Compound, Space group, Case, Theory, Remark, Substitution energy [eV]
La2Hf3O9, I23, "point defect Sc_Hf, 1 of 6 replaced", DFT (r2SCAN), doubtful, 2.81
TaSn3S4Se4, P2/m, "point defect As_S (next to 2 Sn and 1 Ta), 1 of 8 replaced", PET-MAD-S 1.6 (machine-learned potential), doubtful: it includes the strain energy of another functional's geometry, 1.48
Ag2CuAlSe4, I-4, "point defect Co_Cu, 1 of 4 replaced", SevenNet-0 (machine-learned potential), -, 0.01
Zn7S4Se3, R3, "point defect I_Se, 1 of 6 replaced", DFT (PBEsol), -, 2.06
InGa2Al5As8, Cm, "point defect B_Al (site 1 of 5), 1 of 10 replaced", DFT (PBEsol), -, 2.04
ZrTa3Ir4Si4, Pm, "point defect Mn_Ta (next to 6 Ir, 5 Si and 4 Ta), 1 of 6 replaced", hybrid DFT (HSE06), doubtful: it includes the strain energy of another functional's geometry, 1.40
CaZrIr4Si4, P4/mmm, "point defect Ru_Ir, 1 of 12 replaced", rev-vdW-DF2, doubtful: it includes the strain energy of another functional's geometry, 0.29
ZrSnS3Se, P3m1, "point defect Al_Sn (site 1 of 2), 1 of 6 replaced", r²SCAN+D3(BJ), -, -0.45
La8Rh5Co, I-4, "Mn substituting for Rh (site 1 of 2), 1 in 10", PET-OMat-S (machine-learned potential), -, 2.79
La2Pt4Al3Si, P-4m2, "point defect Ni_Pt (site 1 of 3), 1 of 16 replaced", DFT (r2SCAN), -, 1.53
BaMgPt2Al, I-4m2, "point defect Fe_Pt, 1 of 10 replaced", PET-OMat-S (machine-learned potential), -, 3.07
Ir7Rh, Fm-3m, "point defect Au_Ir (next to 10 Ir and 2 Rh), 1 of 28 replaced", TM, doubtful: it includes the strain energy of another functional's geometry, 0.98